DFT results

1. gas-phase reaction Sb(SiMe3)3 + H2O → Sb(SiMe3)2(OH) + SiHMe3: r²SCAN-D4//PBE0-D3(BJ) (remark: not checked against measurements; the barrier from the reactants' complex may be much higher) apparent enthalpy barrier of the single step at 298 K, relative to infinitely separated reactants 202.2 kJ/mol
2. an isolated pair of neutral He and Fe atoms, lowest electronic state found, head-on collision, by centre-of-mass energy: scalar-relativistic ωB97M-V (remark: not checked against measurements) distance of closest approach r0 at E = 1000 eV 0.2191 Å, distance of closest approach r0 at E = 3000 eV 0.1178 Å
3. porous organosilicate glass (SiCOH) with two methyl groups to three Si (modelled as Si27C18O45H54), reaction Si-CH3 + HF → Si-F + CH4 of one molecule with one Si-CH3 bond, at one 1.83 Å bond picked as typical, with the attacked Si bonded to 3 O and 1 C, and the leaving C to 3 H and 1 Si at angles of 110°, 110° and 112° to the bond: r²SCAN on r²SCAN+rVV10 geometries (remark: not checked against measurements; the glass is a bond-switching model) encounter complex energy relative to the infinitely separated molecule and glass -0.35 eV
4. gaseous InMe(NHMe)⁻, singlet, anion of: methyl(methylamido)indium: ωB97X-D3(BJ) zero point energy (ZPE) 2.327 eV
5. InGaZnO4 (P2/m), (N_{O} + Si_{Ga}) complex, Ga and Zn ordered in rows, charge 0, on the O site with 2 Ga at 1.90 Å and 2 Zn at 1.99 to 2.34 Å, atom: Si with 3 O at 1.66 to 1.69 Å and 1 N at 1.70 Å, part of the defect: PBEsol ΔSCF on r²SCAN geometries (remark: such values missed their lab check; the frozen core may make Si's shifts 10 to 20% too large) Si 2p core-level binding energy shift relative to substitutional Si on the Ga site in charge state +1 -0.89 eV
6. the gas-phase ligand exchange SiH3N(CH3)2 + Zn(C2H5)2 → SiH2(CH2CH3)(N(CH3)2) + ZnH(C2H5): PBE0-D3(BJ)//ωB97X-D3(BJ) (remark: not checked against measurements) enthalpy of reaction at 298 K -30.4 kJ/mol
7. the gas-phase dissociation Ti(NMe2)2(OH)2⁺ → Ti(NMe2)2(OH)⁺ + OH: ωB97M-V//ωB97X-D3(BJ) (remark: not checked against measurements) dissociation energy at 0 K 3.81 eV
8. fluorinated monoclinic HfO2(-111), with 18.3 F per nm², surface Hf atom (bonded to 5 F and 3 O; 1.8 Å below the surface's top heavy atom; one of 3 alike): PBEsol ΔSCF on r²SCAN+rVV10 geometries (remark: its lab check passed, but had no case like this; the surface is metastable, as it has a lower form; less sure for a transition metal in a compound) XPS chemical shift of Hf 4f7/2 from the substrate component 0.76 eV